Within DFT-r2SCAN, a Zn atom (bonded to 4 O; 2.59 Å from the defect) at interstitial H (charge -1; as a hydroxyl; nearest metals Ga at 2.5 Å, Zn at 2.6 Å, Ga at 2.7 Å, Zn at 2.7 Å and Zn at 2.7 Å) in amorphous Ga-Zn-O with Ga:Zn = 1:2 (remark: such values missed their lab check; a learned potential made the glass; metals trap two of the electrons, and in HSE06 such forms are almost never as stable as charge +1) is found to have a zinc-67 quadrupolar coupling C_Q of -17.5 MHz and an EFG asymmetry parameter η of 0.85.
A Zn atom (bonded to 3 O and 1 H; to 4 O without the defect; 1.79 Å from the defect) at an O vacancy holding one H (charge +1; as H on metal; the missing O was bonded to 4 Zn; nearest metals Zn at 1.9 Å, Zn at 1.9 Å, Zn at 2.1 Å, Zn at 2.6 Å and Zn at 3.2 Å) in amorphous In-Zn-O with In:Zn = 1:5 was studied in DFT-r2SCAN (remark: such values missed their lab check; a learned potential made the glass), where its zinc-67 quadrupolar coupling C_Q equals -22.9 MHz and its EFG asymmetry parameter η equals 0.37.
Within r²SCAN with semicore states, a Zn atom (bonded to 4 O at 2.01 to 2.07 Å) in amorphous Ga-Zn-O with Ga:Zn = 1:5 (pristine structure from quench run 4) (remark: such values missed their lab check; a learned potential made the glass) is found to have a zinc-67 quadrupolar coupling C_Q of -17.6 MHz.
Within HSE06 on r²SCAN geometries, a Zn atom (bonded to 4 O; 2.75 Å from the defect) (the lower in coupling of 2 such) at interstitial H (charge -1; as a hydroxyl; nearest metals Zn at 2.4 Å, Zn at 2.4 Å, Zn at 2.7 Å, Zn at 2.8 Å and Zn at 2.9 Å) in amorphous In-Zn-O with In:Zn = 1:3 (remark: such values missed their lab check; a learned potential made the glass; it may ionize in a larger cell; metals trap two of the electrons, and in HSE06 such forms are almost never as stable as charge +1; includes a lasting rearrangement of the glass) is found to have a zinc-67 quadrupolar coupling C_Q of 15.9 MHz.
Within r²SCAN with semicore states, a Zn atom (bonded to 4 O at 1.98 to 2.18 Å) in amorphous In-Ga-Zn oxide (In:Ga:Zn = 1:1:2) (defect-free, quenched sample 8) (remark: such values missed their lab check; a learned potential made the glass) is found to have a zinc-67 quadrupolar coupling C_Q of 19.4 MHz.
A Zn atom (bonded to 4 O; 2.97 Å from the defect) at an O vacancy holding two H (charge 0; as two H on metals; the missing O was bonded to 2 In and 2 Zn; nearest metals In at 2.0 Å, Zn at 2.1 Å, Zn at 2.2 Å, In at 2.9 Å and Ga at 3.1 Å) in a-In–Ga–Zn–O with cation ratio In:Ga:Zn = 1:1:4 was studied in LAK on r²SCAN geometries (remark: such values missed their lab check; a learned potential made the glass), where its zinc-67 quadrupolar coupling C_Q equals 19.4 MHz.
A Zn atom (bonded to 4 O at 1.96 to 2.04 Å) in a-In–Ga–Zn–O with cation ratio In:Ga:Zn = 2:1:3 (pristine structure from quench run 4) was studied in r²SCAN with semicore states (remark: such values missed their lab check; a learned potential made the glass), where its zinc-67 quadrupolar coupling C_Q equals 17.5 MHz.
Within DFT-r2SCAN, a Zn atom (bonded to 3 O; 3.15 Å from the defect) at an O vacancy with one H 2.7 Å away (charge -1; as H on metal; the missing O was bonded to 1 In, 1 Ga and 1 Zn; the metals nearest to the vacant site are Ga at 1.6 Å, Zn at 1.7 Å, In at 2.3 Å, Zn at 3.2 Å and Zn at 3.7 Å) in a-In–Ga–Zn–O with cation ratio In:Ga:Zn = 5:1:6 (remark: such values missed their lab check; a learned potential made the glass; it may ionize in a larger cell; metals trap two of the electrons, and in HSE06 such forms are almost never as stable as charge +1) is found to have a zinc-67 quadrupolar coupling C_Q of 51.2 MHz and an EFG asymmetry parameter η of 0.33.
A Zn atom (bonded to 4 O; 3.46 Å from the defect) at an O vacancy (charge 0; the missing O was bonded to 2 Ga and 1 Zn; nearest metals Ga at 1.2 Å, Ga at 1.6 Å, Zn at 2.1 Å, Zn at 2.8 Å and Ga at 3.2 Å) in amorphous Ga-Zn oxide (Ga:Zn = 1:1) was studied in DFT-r2SCAN (remark: such values missed their lab check; a learned potential made the glass), where its zinc-67 quadrupolar coupling C_Q equals -28.3 MHz and its EFG asymmetry parameter η equals 0.80.
Within HSE06 on r²SCAN geometries, a Zn atom (bonded to 4 O; 3.40 Å from the defect) at interstitial H (charge -1; as a hydroxyl; nearest metals Zn at 2.5 Å, Zn at 2.6 Å, In at 2.7 Å, In at 2.8 Å and In at 3.1 Å) in a-In–Ga–Zn–O with cation ratio In:Ga:Zn = 1:3:6 (remark: such values missed their lab check; a learned potential made the glass; metals trap two of the electrons, and in HSE06 such forms are almost never as stable as charge +1) is found to have a zinc-67 quadrupolar coupling C_Q of -17.7 MHz.
Within LAK on r²SCAN geometries, a Zn atom (bonded to 4 O at 1.94 to 2.01 Å) in amorphous In-Ga-Zn oxide (In:Ga:Zn = 2:1:2) (defect-free, quenched sample 6) (remark: such values missed their lab check; a learned potential made the glass) is found to have a zinc-67 quadrupolar coupling C_Q of 11.5 MHz.
Within HSE06 on r²SCAN geometries, a Zn atom (bonded to 4 O; 2.73 Å from the defect) at an O vacancy (charge 0; the missing O was bonded to 2 Ga; nearest metals Ga at 1.7 Å, Ga at 1.7 Å, Zn at 2.7 Å, Ga at 2.9 Å and Zn at 3.1 Å) in a-In–Ga–Zn–O with cation ratio In:Ga:Zn = 1:4:1 (remark: such values missed their lab check; a learned potential made the glass) is found to have a zinc-67 quadrupolar coupling C_Q of -22.0 MHz.